HSE06 at r²SCAN's lattice predicts that a vacancy–H defect pair (V_{O}–H_{i}) in monoclinic hafnium oxide (#14) (charge +1, at a 3-fold site of O, C1 symmetry, local vibrational mode: the highest of 2) (remark: the H fills the vacancy) has a harmonic frequency of 1348 cm⁻¹. r²SCAN+rVV10 predicts that the band of the antisymmetric deformation of CH3 bonded to N (12 modes per cell) at the reacting site after the step Ge-H* + Hf(NMe2)4 → Ge-Hf(NMe2)3* + HNMe2 on H–Ge(100)(2×1) with one Ge–H bond per dimer atom (slab model with a cell area of 1.3 nm²) (remark: the product may have lower forms) has an intensity-weighted average harmonic wavenumber of 1471 cm⁻¹ and a harmonic frequency ω of the deuterated analog (D for H) of 1056 cm⁻¹. r²SCAN+rVV10 predicts that a gain peak (mostly the antisymmetric B-H stretch of BH2 bonded to Ge) in the infrared difference spectrum (after less before, reacting groups only, field normal to the surface, 20 cm-1 line width) of the step BH3(g) → BH2* + H* (at neighbouring atoms of two dimers in one row (bare Si and bare Ge)) on bare silicon (001) surface with a 2×1 reconstruction (slab model with a cell area of 2.4 nm²) (remark: the product may have lower forms) has a harmonic vibrational frequency of 2688 cm⁻¹. PBEsol at r²SCAN's lattice predicts that a Ti–O defect pair (Ti_{Ga}–O_{i}) in beta-gallium oxide (charge +1, at a 6-fold site of Ga and a 3-fold site of O, C1 symmetry, local vibrational mode: the only one, mainly a stretch of O-O) (remark: its lab check passed, but had no case like this) has a harmonic frequency of 822 cm⁻¹. HSE06 at r²SCAN's lattice gives a H–H defect pair (H_{i}–H_{i}) in sapphire (alumina) (charge 0, Ci symmetry, local vibrational mode: the 3rd highest of 5, a hindered rotation of H2, far from harmonic) a harmonic frequency of 1305 cm⁻¹. r²SCAN+rVV10 gives a gain peak (mostly the N-C stretch of CH3 bonded to N) in the infrared difference spectrum (after less before, reacting groups only, field normal to the surface, 20 cm-1 line width) of the step O-H* + Hf(NEtMe)4 → O-Hf(NEtMe)3* + HNEtMe on a-SiO2 (4.1 OH/nm²) (slab model with a cell area of 1.5 nm²) (remark: such values missed their lab check in r2SCAN+rVV10; one small patch, and a learned potential made the glass; the product may have lower forms) a harmonic vibrational frequency of 1177 cm⁻¹. rev-vdW-DF2 predicts that the band of the bend of NH bonded to three Al (the 2nd highest in wavenumber of 3 such; one mode per cell) at the reacting site after the step N-H* + HfCl4 → N-HfCl3* + HCl on AlN(10-10), with one NH2 on each top Al and one H on each top N (0.9 nm² cell) (remark: the product may have lower forms) has a harmonic vibrational frequency of 999 cm⁻¹. RPBE at r²SCAN's lattice predicts that a N antisite on the Si site (N_{Si}) in β-silicon nitride (charge 0, C1 symmetry, local vibrational mode: the highest of 3 found about its light atoms, mostly of atoms other than the defect's N, in a phonon gap) (remark: its lab check passed, but had no case like this; further local modes may be missing) has a harmonic frequency of 830 cm⁻¹. HSE06 at r²SCAN's lattice predicts that a B–C defect pair (B_{Si}–C_{i}) in 4H-silicon carbide (#186) (4H polytype, charge +1, Cs symmetry, local vibrational mode: the 3rd highest of 5) has a harmonic frequency of 1088 cm⁻¹. RPBE at r²SCAN's lattice predicts that B on Ga's site next to a vacancy of Ga in zinc-blende GaAs (F-43m) (charge -3, Cs symmetry, local vibrational mode: the 2nd highest of 3) has an ω_harm (64-site cell, 1 k-point) of 492 cm⁻¹. ωB97X-D3(BJ) gives gaseous H2S⁺ (doublet, cation of: hydrogen sulfide) a harmonic normal-mode frequency no. 1 of 3 counted from the lowest of 1199 cm⁻¹, a harmonic normal-mode frequency no. 2 of 3 counted from the lowest of 2640 cm⁻¹ and a harmonic normal-mode frequency no. 3 of 3 counted from the lowest of 2643 cm⁻¹. RPBE at r²SCAN's lattice gives a H–H defect pair (H_{i}–H_{i}) in zircon-type hafnium silicate (charge 0, C2 symmetry, local vibrational mode: the 2nd highest of 2, mainly a rattling of the whole H2 molecule) a harmonic frequency of 1167 cm⁻¹.